| formula | space group | case | functional | index of refraction at 589 nm (excitons included) | observed |
|---|---|---|---|---|---|
| ordered ScIn$_{0.5}$Ga$_{0.5}$O$_{3}$ | P$\bar{3}$m1 | pressurized to 3 GPa | G0W0+BSE | 2.156 | - |
| YAlO3 | Pnma | -0.8% biaxial strain in the (001) plane | HSE06+BSE | 2.034 | unstrained YAlO3 (Pnma): refractive index 1.97 (mean index) |
| aluminum nitride | P4$_{2}$/mnm | -1.5% axial strain in the [110] direction | HSE06+BSE | 2.173 | unstrained AlN (P63mc): refractive index 2.1 (infrared) |
| SrClBr | R$\bar{3}$m | - | HSE06+BSE | 1.914 | - |
| LN-type zinc metastannate | - | +2.25% axial strain in the [0001] direction | HSE06+BSE | 2.113 | - |
| strontium orthogermanate | I4/mmm | biaxially strained by +1.5% in the (001) plane | HSE06+BSE | 2.052 | - |
| lanthanum yttrium oxide | P$\bar{3}$m1 | pressurized to 7.5 GPa | G0W0+BSE | 2.173 | - |
| Ba2GeO4 | Ama2 | - | HSE06+BSE | 1.935 | Ba2GeO4 (orthorhombic, Pnma): refractive index 1.83 (at 589 nm, least principal value) |